DFT results

With DFT-r2SCAN, we obtain for Cu2SO4 (C2/c, No. 15) (at 300 K) an isotopically pure lattice thermal conductivity of 1.4 W/(m K), a lattice thermal diffusivity of 0.60 mm²/s and a heat capacity weighted anharmonic linewidth percent of frequency of 4.1.